According to r2SCAN+rVV10, Pb2Ta2O7 (Ima2) has a G-modulus of 76 GPa and an elastic modulus (E) of 193 GPa.